Computed values

| Formula | Symmetry | Case | measured | Functional | Result |
|---|---|---|---|---|---|
| MnPoO₃ | Pnma | - | - | r2SCAN+U with spin-orbit coupling | canting angle 1.68 deg; weak ferromagnetic component of the moment per magnetic ion 0.140 μ_B |
| LaLiSe₂ | R3̄m | (0001)-oriented surface | - | r2SCAN | γ_surf 0.27 J m⁻² |
| PbHg2Se2 | C2/m | - | - | r2SCAN+rVV10 | calculated density 9.05 g cm⁻³; formation energy with respect to competing phases 60 meV/atom; cohesive energy (E_coh) 2.29 eV/atom; electronic density of states at the Fermi level N(E_F) 0.05 per eV per atom |
| Ca3Hf2O7 | Cmc21 | (100) surface | - | r2SCAN | ionization potential 4.88 eV |
| Zr3Nb2Ge3 | C2/m | - | - | r2SCAN | modulus of rigidity 61 GPa; Young modulus 162 GPa |
| MgO | P4/mmm | no spin | MgO (periclase, Fm-3m): density = 3.58 g/cm³ (298 K); MgO (rocksalt (B1), Fm-3m): cohesive energy = 5.165 eV per atom | r2SCAN+rVV10 | calculated density 2.16 g cm⁻³; cohesive energy (E_coh) 4.82 eV/atom |
| SnZn₃Ti₂ | Immm | - | - | r2SCAN | enthalpy of formation -0.27 eV/atom |
| low-temperature lithium arsenate | - | - | - | HSE06 | theoretical smallest direct gap 6.65 eV |
| TiTe | P63/mmc | - | - | r2SCAN+rVV10 | enthalpy of formation -0.78 eV/atom |
| SnAlAsO₄ | Pmc2₁ | - | - | r2SCAN+rVV10 | calculated density 5.15 g cm⁻³; formation energy with respect to competing phases 140 meV/atom; cohesive energy (E_coh) 5.15 eV/atom |
| LaGeNbSe5 | P1 | - | - | r2SCAN+rVV10 | calculated density 5.64 g cm⁻³; formation energy with respect to competing phases 55 meV/atom; cohesive energy (E_coh) 4.73 eV/atom; electronic density of states at the Fermi level N(E_F) 0.23 per eV per atom |
| Fe₂ScGeC | Cmcm | - | - | PBEsol | calculated density 6.46 g cm⁻³; formation energy with respect to competing phases 29 meV/atom; electronic density of states at the Fermi level N(E_F) 0.82 per eV per atom |
| TeSO | P1̄ | - | - | r2SCAN | net magnetization 0.00 μB/atom |
| vanadium phosphide | I4₁md | (101)-oriented surface | - | r2SCAN | γ_surf 2.22 J m⁻² |
| Cu₄BaO₅ | Pmma | - | - | r2SCAN | max. atomic moment 0.58 μ_B; saturation magnetization 0.00 T |
| Ta6BiSb | Pm-3 | - | - | r2SCAN | volume per atom 18.7 Å3/atom |